rhombohedral Zn2Ni3O5 (R-3m), ferromagnetic order; LAK (remark: doubtful: it includes the strain energy of another functional's geometry); formation energy: -1.49 eV/atom